DFT results

- MgHgSeTe (Pmm2): PET-MAD-S 1.6 (machine-learned potential) formation energy -0.73 eV per atom
- SnSi7C8 (Cm), -3% uniaxial strain along [001]: GFN1-xTB (tight binding) (remark: doubtful) electron band mass 0.61 mₑ
- SnSiS2Se2, sheet, on the lattice of SnGeS2Se2: DFT-PBE calculated minimum direct band gap 0.642 eV
- CdHgSeTe (P3m1): Stillinger-Weber (force field) G_Hill 20.36 GPa, Young's modulus (Voigt–Reuss–Hill average) 53.35 GPa, elastic stiffness coefficient c11 74.37 GPa, elastic stiffness coefficient c12 33.23 GPa, elastic stiffness coefficient c13 31.48 GPa, elastic stiffness coefficient c33 80.97 GPa